[r²SCAN] AuAg2Cu (space group P4mm): ε_1 at 633 nm = -13, ε″(633 nm) = 2.7
[r²SCAN] Ga4Pt3PdCa2 (space group P-4m2): density of states at the Fermi level with spin-orbit coupling = 0.45 per eV per atom
[r2SCAN+rVV10] PaTe2Cl2 (space group C2/m): ⟨q_Bader⟩(Pa) = 2.15 e, ⟨q_Bader⟩(Te) = -0.41 e, ⟨q_Bader⟩(Cl) = -0.66 e
[r2SCAN+U] Ca2AlVO5 (space group Cm): energy above hull (E_hull) = 0.0 meV/atom, ρ_calc = 3.67 g/cm³
[r²SCAN] In5PdCa (space group P4/mmm): formation enthalpy = -0.46 eV per atom
[r2SCAN+rVV10] Np2NaCsCl8 (space group C2/m): neptunium site moment = 3.67 μ_B
[r²SCAN] SnIn2Pt2RuY3 (space group Amm2): 5p orbital population per Sn atom (occupied states) = 2.8, mean energy of the filled tin 5p states measured from the Fermi level = -2.97 eV
[r2SCAN+rVV10] NO2BF4 (space group P21/c): electron band mass = 9.00 m_e
[r²SCAN] Al2LaB28 (space group P1): VB1–VB2 splitting = 1.11 eV
[r2SCAN+rVV10] CaTlRbCl4 (space group I4mm): theoretical E_g^dir (with SOC) = 4.37 eV
[r²SCAN] CoFe5Zr6 (space group Immm): average Bader volume per Zr atom = 14.4 Å³, average Bader volume per Fe atom = 18.0 Å³, average Bader volume per Co atom = 18.0 Å³
[r²SCAN] Bi2YO4Br (space group P4/mmm): B/G = 1.79, P-wave velocity V_P = 4.10 km/s, sound velocity v_T (shear mode) = 2.32 km/s, average sound speed v_avg = 2.58 km/s, characteristic Debye temperature Θ = 296 K, theoretical minimum κ_L = 0.72 W/m-K
[r2SCAN+rVV10] CrPt2S6 (space group C2/m): density of states at the Fermi level = 0.36 per eV per atom
[r²SCAN] YMg2Pd4In (space group R-3m): unscreened free-electron (Drude) plasma energy = 5.60 eV, smallest principal Drude plasma energy ħω_p = 5.14 eV, ħω of the lowest plasmon = 11.87 eV, plasmonic figure of merit −ε′/ε″ at 633 nm = 0.62, solar-weighted absorptance of an optically thick sample = 35 %, fraction of daylight transmitted by a 10-nm-thick film = 37 %
[r2SCAN+rVV10] Ag4SnTe5 (space group I4/m): mean energy of the filled tellurium 5s states measured from the Fermi level = -11.35 eV, 5p orbital population per Te atom (occupied states) = 4.5, mean energy of the filled tellurium 5p states measured from the Fermi level = -2.87 eV
[r2SCAN+U] WGaBa2O6 (space group R-3m): electron eff. mass (ab plane) = 7.4 m_e
[r²SCAN] Ca3Au2Al9 (space group Immm): interband ε_2 at 0.5 eV = 50, interband ε_2 at 0.75 eV = 37, interband ε_2 at 1 eV = 36, interband ε_2 at 1.25 eV = 30, interband ε_2 at 1.5 eV = 26, interband ε_2 at 2 eV = 28
[r²SCAN] Na2RuO3 (space group C2/m): electron band mass = 18.00 m_e
[r²SCAN] Ga4Pd2CoY (space group R-3m): volume dependence of the magnetic moment, ∂ln m/∂ln V = 0.78, bulk modulus = 109 GPa
[r²SCAN] Pt2Sc (space group C2/m): elastic stiffness constant C44 = 96.1 GPa, elastic stiffness constant C55 = 73.0 GPa, elastic stiffness constant C66 = 89.8 GPa, elastic stiffness constant C15 = 17.1 GPa, elastic stiffness constant C25 = -5.1 GPa, elastic stiffness constant C35 = -31.7 GPa
[r²SCAN] Y4RhIn12 (space group Im-3m): unscreened free-electron (Drude) plasma energy = 3.58 eV, ħω of the lowest plasmon = 12.29 eV, plasmonic figure of merit −ε′/ε″ at 633 nm = 0.16, solar-weighted absorptance of an optically thick sample = 35 %, fraction of daylight transmitted by a 10-nm-thick film = 17 %, average interband dielectric loss factor ε″ over the 800–2500 nm band = 51
[r²SCAN] V3WIr4 (space group Cmmm): reflectivity at 450 nm = 63 %, reflectivity at 550 nm = 61 %, reflectivity at 633 nm = 59 %, reflectivity at 650 nm = 58 %
[r²SCAN] SrPdCuAl5 (space group Imm2): elastic stiffness constant C11 = 155 GPa, elastic stiffness constant C12 = 56.7 GPa, elastic stiffness constant C13 = 34.3 GPa, elastic stiffness constant C22 = 166 GPa, elastic stiffness constant C23 = 49.8 GPa, elastic stiffness constant C33 = 153 GPa
[r2SCAN+U] plutonium(IV) selenite (space group P21/c): 6d orbital population per Pu atom (occupied states) = 1.4, plutonium 6d band centre (filled states only, valence band top at zero) = -3.83 eV, 5f orbital population per Pu atom (occupied states) = 4.7, plutonium 5f band centre (filled states only, valence band top at zero) = -1.59 eV, 4p orbital population per Se atom (occupied states) = 2.1, selenium 4p band centre (filled states only, valence band top at zero) = -4.81 eV